First-principles data

1. AuNi₄Tm (111) surface (F4̄3m), Au termination above Ni: r²SCAN work function 4.88 eV
2. Ba7TeSe5 (Cmcm), (010) surface, ending in Te over 2 Se and 2 Ba: r2SCAN+rVV10 work function 4.09 eV
3. NbCaO₄ (001) surface (P1̄), 2 O termination above Ca: r²SCAN work function 7.82 eV
4. Sn₃Zr₅P (0001) surface (P6₃/mcm), Zr₂P termination above Zr₃Sn₃: r²SCAN work function 3.26 eV
5. RhLaAs (001) surface (I4₁md), La termination above As: r²SCAN work function 2.44 eV
6. ScGe₃ (001) surface (Cmcm), ScGe₃ termination above ScGe₃: r²SCAN work function 4.32 eV
7. Al₂PtHf₆ (101̄0) surface (P6̄2m), half a layer of Hf termination above Al, Hf and Hf: r²SCAN work function 3.93 eV
8. PuPd (Pnma), (001) surface, ending in PuPd over PuPd: r²SCAN work function 2.97 eV
9. Sc3Ni2Zn3 (P-62m), (11-20) surface, ending in Sc over 2 Ni: r²SCAN work function 3.87 eV
10. AuCuHf₂ (100) surface (P4mm), HfAu termination above HfCu: r²SCAN work function 3.68 eV
11. PbCuHo (0001) surface (P6₃mc), Ho termination above Pb: r²SCAN work function 3.35 eV
12. Sc5Zr4N10 (C2/m), (20-1) surface, ending in N over Sc3Zr2N3: r²SCAN work function 2.73 eV
13. Bi₂SnIn₂ (113) surface (C2/m), SnBi termination above In: r2SCAN+rVV10 work function 4.07 eV
14. Fe2Ga3 (P-3m1), (0001) surface, ending in Ga over Fe: r²SCAN work function 4.48 eV
15. V₃CaSb₄ (011) surface (Fmmm), Sb termination above Sb and V: r²SCAN work function 4.38 eV
16. Hf₃CN₂ (011) surface (Immm), Hf termination above C: r²SCAN work function 3.28 eV
17. VNbAu₂S₄ (0001) surface (P6̄m2), S termination above Nb: r²SCAN work function 5.95 eV
18. lacunar spinel Mo₄AlS₈ (111) surface (F4̄3m), Al termination above S: r²SCAN work function 5.82 eV
19. Sr2MgReO6 (C2/m), (31-1) surface, ending in O over O: r²SCAN work function 3.76 eV
20. Fe6GaSi (P4/mmm), (100) surface, ending in Fe3Si over Fe3Ga: r²SCAN work function 4.69 eV
21. IrMnLaGe₂ (103) surface (I4̄m2), half a layer of Mn termination above Ir: r²SCAN work function 3.54 eV
22. Co3Pt5 (P4/mmm), (001) surface, ending in Pt over Co, Pt and Pt: r²SCAN work function 5.21 eV
23. B2 IrAl (Pm-3m), (110) surface, ending in IrAl over IrAl: r²SCAN work function 5.10 eV
24. Al₂Ni₄ZrSc (101̄0) surface (P6̄m2), ScNi₂ termination above ZrNi₂: r²SCAN work function 3.83 eV
25. Fe3Rh4Zn (R-3m), (11-20) surface, ending in Fe3Rh4Zn over Fe3Rh4Zn: r²SCAN work function 4.69 eV
26. Ir₂Mg (0001) surface (P6₃/mmc), half a layer of Mg termination above Ir: r²SCAN work function 4.09 eV
27. ZnPd₂Mg₈ (100) surface (C2/m), half a layer of Mg termination above Mg and Mg: r²SCAN work function 3.38 eV
28. LaNi3In6 (Pmmn), (010) surface, ending in half a plane of In over half a plane of In, Ni, LaNiIn2, Ni, 2 In, 2 In and Ni: r²SCAN work function 3.96 eV
29. Co₂TaB (011) surface (P2₁/c), B termination above Co: r²SCAN work function 4.69 eV
30. TiNiSi-type SnPtLa (100) surface, La termination above Sn: r²SCAN work function 2.41 eV
31. NdAuAl (Pnma), (100) surface, ending in Nd over Al: r²SCAN work function 2.37 eV
32. SnRu₂La₅ (101) surface (I4/mcm), La termination above La and Ru: r²SCAN work function 2.30 eV